DFT results

ZrMo2O6 in P21/c | r2SCAN | V/N 11 Å3/atom
HfMoSb in I4/mmm, no. 139 | r2SCAN | shear modulus μ 48.1 GPa | elastic modulus 126 GPa
CuFeRu2O6 in C2/m, no. 12 | r²SCAN+U | V/N 11 Å3/atom
BaVC in P4/nmm, no. 129 | r2SCAN | D_calc 4.17 g/cm^3 | formation energy with respect to competing phases 110 meV per atom | atomization energy per atom 5.08 eV/atom | electronic density of states at the Fermi level N(E_F) 0.34 per eV per atom
Zr2NI2 in P-3m1 | rev-vdW-DF2 | net magnetization 0.0 μB/atom
Sb2As2Se3 in R-3m, no. 166, (0001) face | r²SCAN+D4 | surface energy per unit area 0.2 J/m^2
SrZr3CS5 in Pbam | r2SCAN | D_calc 4.31 g/cm^3 | atomization energy per atom 5.89 eV/atom | electronic density of states at the Fermi level N(E_F) 0.156 per eV per atom
Cs4Mg3F10 in Cmce, no. 64, (100) face | r2SCAN | surface energy per unit area 0.4 J/m^2
TiTaO4 in P-1 | r²SCAN+U | V/N 13 Å3/atom
La5SnSi2O in I4/mcm | r2SCAN | D_calc 5.72 g/cm^3 | formation energy with respect to competing phases -23 meV per atom | atomization energy per atom 5.25 eV/atom | electronic density of states at the Fermi level N(E_F) 0.62 per eV per atom
ZrRuP2 in Pbcm, no. 57 | r²SCAN+rVV10 | D_calc 6.57 g/cm^3 | formation energy with respect to competing phases 165 meV per atom | atomization energy per atom 5.90 eV/atom | electronic density of states at the Fermi level N(E_F) 0.48 per eV per atom
FeGaAlRhO6 in Cm, no. 8 | r²SCAN+U | enthalpy of formation -2.0 eV/atom
ZnHfN in I4/mmm, no. 139 | r2SCAN | V/N 15 Å3/atom
Pd2In in Pnma, no. 62 | r²SCAN+rVV10 | V/N 16 Å3/atom
CoPtGa2O6 in Pbam, no. 55 | r²SCAN+U | largest atomic magnetic moment 2.58 μB | J_s 0.00 T | energy by which FM order is favored over the best competing order -11 meV per magnetic atom
Mn3Co in Pm-3m, no spin | r2SCAN | enthalpy of formation 0.5 eV/atom